DFT results

IrBiS (P213), Sn substituting for Bi, 1 in 16 | OFR2 | computed maximum bandgap in the neighbourhood of the Fermi energy 0.727 eV | computed E_gap (HOMO-LUMO) 0.000 eV
BaNiSe2O8 (R-3), neutral missing O atom (V_{O}) (4-fold site), 36-atom host supercell | PBEsol | total spin magnetic moment of the cell 6 μ_B | maximum spin magnetic moment on a single atom 1.579 μ_B
La2Ni2Ga (Cmmm), (110) surface, 11.3 Å film | HSE06 | computed band gap 0.00 eV
V4AuCuC2 (P-6m2), neutral V vacancy (site 2 of 2), 32-atom cell, from the pure elements | HSE06 (remark: doubtful: it includes the strain energy of another functional's geometry) | E_form 3.68 eV
Hf2Se (P63/mmc) | PBEsol | atomic volume 20.3 A^3/atom
HfZrCTe (P-3m1), (11-20) surface plane, thickness t = 3.5 Å | PBEsol | DOS near EF (about ±0.2 eV) 0.790 states/eV per atom
Rb3CrF6 (Fm-3m) | HSE06 | net magnetization 0.30 μB/atom
PtSeTe (P3m1), neutral missing Se atom (V_{Se}) (site 4 of 5), 45-atom simulation cell, with respect to the elemental phases | rVV10 | E_form 1.63 eV
Cu3FeSe4 (P-43m), Ga substituting for Fe, 1 in 4 | PBEsol+DMFT | maximum long-time d-shell magnetic moment in the paramagnetic phase 2.237 μ_B | largest instantaneous d-shell magnetic moment 2.621 μ_B
Sc4CoPd2Zn (R-3m), neutral Pd vacancy, 32-atom cell, from the pure elements | LDA (remark: doubtful: it includes the strain energy of another functional's geometry) | E_form 2.64 eV
GeSnC3 (Imm2) | PBEsol (remark: doubtful: it relaxed to a cell whose proportions differ from the given one's by over 8%) | DOS near EF (about ±0.4 eV) 0.169 states/eV per atom
Cd5S3Te2 (R3m), (11-20) surface plane, thickness t = 4.3 Å | PBEsol | surface energy γ 0.25 J/m^2
Mg3V2O8 (Cmce), substitutional Hf on the vanadium site (Hf_{V}), 1 in every 4 substituted | r²SCAN+D3(BJ) | substitution energy E_sub 0.50 eV
MgCd2HgTe4 (R3m), (11-20) surface plane, thickness t = 11.5 Å | r2SCAN | surface energy γ 0.27 J/m^2
CdHgS2, (100) film, film thickness ~10 Å, {110}-oriented with respect to the parent cubic axes, Se in place of the outermost S | LDA | ionization potential (IP) 5.51 eV
CoPt3Ni2 (Cmmm), (010) surface plane, thickness t = 11.4 Å | WC | work function 5.23 eV